Computed values

HISS run on one N atom replacing one O atom in amorphous In-Ga oxide (In:Ga atomic ratio 2:1), O site originally coordinated by Ga (1.85 Å) and two In (2.07 and 2.11 Å) (remark: a learned potential made the glass; not checked against measurements, and a related check on crystals missed; a single hole may be bound too weakly; one site in one model; may include the glass's own relaxation) finished: effective correlation energy U = 1.04 eV
CCSD(T)//ωB97X-D3(BJ) run on gas-phase ion-pair formation e⁻ + HfCpH2 → HfCpH⁺ + H⁻ + e⁻ (remark: not checked against measurements) finished: thermochemical threshold energy at 0 K = 8.64 eV
DD-r²SCAN run on wurtzite GaN in P63mc, Ag on Ga's site, net spin 2 μB at charge 0 and 1 μB at charge -1 finished: transition level above valence band (0/-1) = 1.47 eV, transition level below conduction band (0/-1) = 2.22 eV
r²SCAN+rVV10 on rescaled rev-vdW-DF2 geometries run on single I-for-Nb substitution in the uppermost atomic plane of Nb(110), relaxed I position: off-site (remark: the same calculation in rev-vdW-DF2 missed its lab check on pure metals) finished: substitution energy (I taken from gaseous HI minus ½ H2, Nb returned to solid Nb) = -1.87 eV, segregation energy (from the like site 4.6 Å deep, negative if this site is favored) = -2.75 eV
r²SCAN+rVV10//rev-vdW-DF2 run on the reaction Ta(CH3O)3(NH)* → Ta(CH3O)3* + NH* on N-terminated ε-TaN(10-11) (remark: this method puts whole depositions too far uphill) finished: reaction energy (each species adsorbed separately) = 0.02 eV
r²SCAN ΔSCF on r²SCAN+rVV10 geometries run on bare (1̄11) surface of monoclinic ZrO₂, surface Zr atom (bonded to 6 O, and to F and C of the adsorbate; 1.2 Å below the adsorbate-free surface's top heavy atom) beside reacted hexafluorobutadiene (split into C4F4 (on O and Zr) and 2 × F (on Zr)), θ = 0.75 nm⁻² (remark: its lab check passed, but had no case like this; its calibration, in a metal, may not carry over; other products may be lower; less sure for a transition metal in a compound) finished: core-level Zr 3d5/2 binding energy (from the vacuum level of the adsorbate-free surface, calibrated to one measured line) = 186.76 eV
optB88-vdW//rev-vdW-DF2 run on MoF₅* + SiCl₃* -> MoF₄* + SiCl₃F* on Si-terminated tetragonal MoSi₂ (112) (remark: the same calculation in rev-vdW-DF2 missed its lab check; a lower path, on which other bonds change too, may exist; further bonds break past the saddle) finished: activation barrier from the separately adsorbed reactants = 0.98 eV
ωB97M-V//r²SCAN+rVV10 run on CO on NH₂/OH/NH-terminated amorphous Si₂N₂O (1.7/3.4/3.4 groups per nm²), not dissociated, surface concentration 0.85E14 cm-2 (remark: not checked against measurements; one small patch, and a learned potential made the glass; the surface is metastable, as it has a lower form; at best metastable, as a reacted form is lower in r2SCAN+rVV10) finished: adsorption energy (negative if bound) = -0.23 eV
DD-PBE0 on r²SCAN geometries run on single Mo impurity atom in H-free SiOC glass with 9% C, charge state +1, averaged over cells (remark: not checked against measurements; the glass is a bond-switching model; an electronic state is unsure; a lower path may be missing) finished: barrier to migrate 10 Å from its lowest site = 2.27 eV
ωB97M(2)//PBE0-D3(BJ) run on gas-phase reaction InHBr2 → InHBr + Br (remark: not checked against measurements) finished: bond dissociation enthalpy at 298 K = 335.1 kJ/mol
PW6B95-D3(BJ)//ωB97X-D3(BJ) run on gas-phase protolysis MoCp(CO)2(NO) + N2H4 → Mo(NH2NH)(CO)2(NO) + CpH (remark: the same calculation in ωB97M-V missed its lab check on activation energies; the saddle lies below the separated products) finished: activation enthalpy at 298 K (from separated reactants, singlet path) = 117.2 kJ/mol
r²SCAN on r²SCAN+rVV10 geometries run on amorphous Si₂₈B₂₄N₅₄C₈H₁₀ cell representing SiBCN with 8 at.% H, reaction Si-N + NH3 → Si-NH2 + H-N of one molecule with one Si-N bond, one 1.71 Å bond picked for low TS energy and forming Si–N–Si angles of 112° and 114°, with 2 N and 1 C on the attacked Si and 3 Si on the leaving N (remark: barely checked against measurements; the glass is a bond-switching model; this glass's gap and easiest reactions may be those of defects; probably about 0.2 eV too low, to judge by coupled cluster on molecules; the attacked bond doesn't fully break) finished: transition-state energy (relative to the free gas and the empty glass) = -0.13 eV, activation barrier (from the molecule's lowest state beside the bond) = 1.48 eV
DFT (PBEsol) run on perovskite CaTiO3 with 1 Sn for Ti in 8 formula units, stress-free, space group P1, pseudocubic axes a ≤ b ≤ c, single domain at 0 K and fixed strain (remark: the same calculation in r2SCAN+rVV10 missed its lab check; functionals disagree on how polar it is; the cell is polar, so this may be a frozen ferroelectric's response; r2SCAN+rVV10 overestimates undoped CaTiO3's permittivity) finished: mean static permittivity = 159, static permittivity along a = 191, static permittivity along b = 147, static permittivity along c = 139
ωB97M-V//ωB97X-D3(BJ) run on the gas-phase dissociation SiCpH2⁺ → SiCpH + H⁺ (remark: not checked against measurements) finished: dissociation energy at 0 K = 9.50 eV
r²SCAN+rVV10 run on F-terminated amorphous SiO₂ (4.1 F nm⁻²), reaction RuO4 → RuO4 (which only trades O with the surface, and is left with no bond to it), slab cell with a surface area of 1.45 nm² (remark: this method missed its lab check on barriers; one patch of a glass that a learned potential made; the slab has a lower form) finished: activation barrier (from the adsorbed state) = 2.33 eV, transition-state energy (relative to the separated reactants) = 1.81 eV
hybrid DFT (HSE06) run on Zn/Hf co-substituted wurtzite GaN with cation-site fractions of 4.17% Zn and 4.17% Hf, no applied stress, one SQS realization with cell contents Ga₄₄Zn₂Hf₂N₄₈ (remark: the same calculation in r2SCAN+rVV10 missed its lab check) finished: optical permittivity perpendicular to c = 5.18, optical permittivity along c = 5.34
HSE06 on r²SCAN geometries run on InGaZnO₄ (amorphous, quench rate = 3 K/ps), Zn atom (bonded to 4 O at 1.94 to 2.06 Å), pristine, quenched model 3 (remark: such values missed their lab check; a learned potential made the glass) finished: quadrupole coupling C_Q of ⁶⁷Zn = -15.4 MHz
CCSD(T)//PBE0-D3(BJ) run on gas-phase reaction Ti(OH) → Ti + OH (remark: not checked against measurements; a ground state's spin is unsure) finished: bond dissociation enthalpy at 298 K = 420.7 kJ/mol
HSE06 on r²SCAN geometries run on amorphous ternary oxide containing gallium and zinc in a mole ratio of 1 to 2, Zn atom (bonded to 4 O at 1.88 to 1.99 Å), pristine, quenched model 2 (remark: such values missed their lab check; a learned potential made the glass) finished: quadrupole coupling C_Q of ⁶⁷Zn = 27.4 MHz
ωB97M-V//ωB97X-D3(BJ) run on gaseous IrOCl3⁻, doublet, anion of: trichlorooxoiridium (remark: a ground state's spin is unsure) finished: electronic energy of the quartet relative to the doublet = 0.08 eV
rev-vdW-DF2 run on H₂ adsorbed on the (111) facet of CoSi₂ with Si as the terminating layer (remark: this method missed its lab check on binding energies) finished: harmonic free energy of adsorption at 10 Pa (200 °C) = 0.61 eV, harmonic free energy of adsorption at 10 Pa (300 °C) = 0.74 eV, harmonic free energy of adsorption at 10 Pa (400 °C) = 0.86 eV
CCSD(T)//ωB97X-D3(BJ) run on gas-phase DEA reaction SiOI + e⁻ → SiI + O⁻ (remark: not checked against measurements) finished: thermochemical threshold energy at 0 K = 4.21 eV
hybrid DFT (HSE06) run on monoclinic HfO2 in P21/c, interstitial Mo, charge -1, spin 1/2, about C1 symmetry, nucleus: Mo with 5 O at 2.12 to 2.36 Å and 3 Hf at 2.53 to 2.82 Å, part of the defect and with the most spin (remark: not checked against measurements) finished: quadrupole coupling eQVzz/h of ⁹⁵Mo = 4.56 MHz, field-gradient asymmetry η = 0.49
ωB97M-V/SMD//B3LYP-D4 run on reaction of the H₂PO₄⁻ anion with Si(OH)₂F–OSiH₃ (model compound for SiO₂) that cleaves the Si–O linkage in water, plus 3 explicit H2O, etchant conc. 1 M, proceeding associatively (remark: this method missed its lab check; in ωB97M-V/SMD it lies below a neighboring minimum, so is no barrier from that side) finished: Gibbs energy of the second transition state relative to the separated reactants (H transfer, 25 °C) = 38.3 kJ/mol
LAK on r²SCAN geometries run on amorphous indium gallium zinc oxide with an atomic ratio of In:Ga:Zn = 2:2:1, O atom (bonded to 1 In, 1 Ga and 1 Zn; 2.87 Å from the defect) at interstitial H (charge -1; as H on metal; nearest metals In at 1.7 Å, Ga at 2.5 Å, Ga at 2.6 Å, Zn at 3.2 Å and Ga at 3.3 Å) (remark: such values missed their lab check; a learned potential made the glass; usually not the lowest form at this charge; includes a lasting rearrangement of the glass; the sign means little, as η is near 1) finished: quadrupole coupling C_Q of ¹⁷O = 3.07 MHz
r²SCAN on r²SCAN+rVV10 geometries run on bare Ru(0001) slab, Sn atom (bonded to 4 N, and to 2 Ru of the surface) of intact adsorbed Sn(NMe2)4, θ = 0.99 nm⁻² (remark: partly dissociated, with a bond stretched by over 18%; at best metastable, as a reacted form is lower) finished: Bader charge of Sn (ground state) = 1.57 e, Bader charge of Sn (with the core hole, counting its charge) = 1.65 e, adsorbate's gain of Bader electrons with the core hole (which overstates the charge transfer) = 0.89
PBE0-D3(BJ)//ωB97X-D3(BJ) run on the gas-phase dissociative electron attachment e⁻ + GeCl2I → GeClI + Cl⁻ (remark: not checked against measurements) finished: thermochemical threshold energy at 0 K = -1.34 eV
HSE06 on r²SCAN geometries run on amorphous indium gallium zinc oxide with an atomic ratio of In:Ga:Zn = 4:1:1, O atom (neighbours Zn at 1.91 Å (which has 4 O), In at 2.17 Å (6 O), In at 2.21 Å (6 O), In at 2.23 Å (6 O); 2.35 Å from the defect) at interstitial H (charge 0; as H on metal; nearest metals Zn at 2.0 Å, In at 2.2 Å, Zn at 2.6 Å, In at 2.8 Å and In at 3.1 Å) (remark: a learned potential made the glass; the structure isn't a minimum in HSE06; this form is never the stable one in HSE06) finished: isotropic ¹⁷O hyperfine coupling = -27.1 MHz, principal ¹⁷O hyperfine value (smallest in size) = -14.8 MHz, principal ¹⁷O hyperfine value (middle in size) = -15.0 MHz, principal ¹⁷O hyperfine value (largest in size) = -51.7 MHz
scalar-relativistic r²SCAN run on neutral Be atom interacting with a neutral Pt atom in vacuum, lowest unrestricted SCF solution located finished: expectation value of S² (1.6 Å apart) = 0.00
transition-state theory on rev-vdW-DF2//r²SCAN+rVV10 run on AlN(101̄0) with OH on every surface Al and H on every surface N, one per atom, reaction O-H* + MoO2Cl2 → O-MoO2Cl* + HCl (first ligand exchange), lateral cell area of 0.93 nm² (remark: r2SCAN+rVV10 missed its lab check on barriers; the products lie above the transition state) finished: log10 of the rate of crossing the barrier in s⁻¹ (from the gas at 1 Torr, per free site, 300 °C) = 4.2, log10 of the rate of crossing the barrier in s⁻¹ (from the gas at 1 Torr, per free site, 400 °C) = 3.6, log10 of the rate constant of crossing the barrier in s⁻¹ (from the adsorbed state, 100 °C) = 3.0, log10 of the rate constant of crossing the barrier in s⁻¹ (from the adsorbed state, 200 °C) = 5.2, log10 of the rate constant of crossing the barrier in s⁻¹ (from the adsorbed state, 300 °C) = 6.6, log10 of the rate constant of crossing the barrier in s⁻¹ (from the adsorbed state, 400 °C) = 7.6
r²SCAN + harmonic transition-state theory run on near-interfacial N-centered dangling bond in Al₂O₃-on-Al₀.₂₅Ga₀.₇₅N(0001) (back-bond atoms: 2 Ga, 1 Al), 1.1 Å into the Al0.25Ga0.75N from interface 2, the N face, (000-1), of Al0.25Ga0.75N against Al2O3, total charge +1, reaction: among the atoms of N-H + H on an anion, a step that breaks N-H and O-H and forms N-H and O-H (remark: one path at one site in one model; a more direct path may be much lower; more than one step, with one saddle converged; only H's modes are counted; no tunnelling; not checked against measurements) finished: kinetic isotope effect on the forward rate, hydrogen over deuterium (at 125 °C) = 4.4, kinetic isotope effect on the forward rate, hydrogen over deuterium (at 400 °C) = 2.6, kinetic isotope effect on the reverse rate, hydrogen over deuterium (at 125 °C) = 4.4, kinetic isotope effect on the reverse rate, hydrogen over deuterium (at 400 °C) = 2.6
PBEsol ΔSCF on r²SCAN+rVV10 geometries run on (0001) face of hexagonal-phase La₂O₃ after hydroxylation, with OH at an areal density of 10.0 nm⁻², Mo atom (in ClMoO2; bonded to 2 O and Cl, and to 2 O of the surface) of the adsorbed product of the step O-H* + MoO2Cl2 → O-MoO2Cl* + HCl, θ = 0.83 nm⁻² (remark: its lab check passed, but had no case like this; one of several forms of this termination; the surface is metastable, as it has a lower form; its calibration, in a metal, may not carry over; the product may have lower forms; a little less sure, as it converged slowly; less sure for a transition metal in a compound) finished: core-level Mo 3d5/2 binding energy (from the vacuum level of the adsorbate-free surface, calibrated to one measured line) = 235.46 eV